First-principles data

According to HSE06, with r2SCAN's spin-orbit correction, Sr3Ga3N5 (#2) (wavelength: 470, thickness: 400, diameter: 20, bias: 0.8, gap: HSE06, bands: semilocal) has a calculated bandgap of the photodiode absorber of 2.56 eV.

At the r2SCAN+rVV10 level, Pd7Se4 (#18) shows an incompressibility of 128 GPa.

According to r2SCAN meta-GGA, Ti4BN2 (#63) has an electron–phonon coupling constant times mean square phonon energy in r2SCAN of 605 meV², a r2SCAN logarithmically averaged phonon energy ħω_log of 35.3 meV and a clean-limit depairing current density of 0.00 MA/cm².

According to r2SCAN, from the Fermi surface, ScHf4N4 (#87) has a mean intraband plasma frequency of 4.13 eV.

At the HSE06 hybrid DFT level, SrCoRuO5 (C2/c) shows a calculated minimum direct band gap of 1.95 eV.

According to DFT (PBEsol), DyMoC2 (Pnma) (remark: 4f moments left out) has a net magnetic moment μ of 0.00 μB per atom.

At the r2SCAN meta-GGA level, the (103) face of Na3Sr2TaO6 (#70) shows a surface energy of 0.64 J m-2.

At the r2SCAN meta-GGA level, BaPd3Au2 (#191) shows a current spin polarisation (positive for majority spin) of 0.00 %, a lowest plasma frequency ω_p along any direction of 2.88 eV, an intraband plasma frequency maximised over crystal directions of 4.94 eV, an electron mean free path–resistivity product λρ_0 of 21.4 10⁻¹⁶ Ω m², a minimum ρλ over the transport axes of 14.4 10⁻¹⁶ Ω m² and a resistivity–mean free path product along the least favorable axis of 28.2 10⁻¹⁶ Ω m².

At the DD-r2SCANH with spin-orbit coupling level, Pb2Ti3O8 (#12) shows a difference between the lowest direct and fundamental band gaps (E_dir − E_g) in DD-r2SCANH of 0.22 eV.

At the r2SCAN meta-GGA level, ZnInAsSe (Pmn21) (temperature: 300) shows a κ_ph ∥ c (300 K, BTE, r2SCAN) of 9.25 W/(m·K).

According to r2SCAN meta-GGA, Zr2N (#162) has a heat of formation of -1.32 eV/atom.

According to r2SCAN meta-GGA, the (211) face of ScCo (#221) has a work function Φ of 3.46 eV.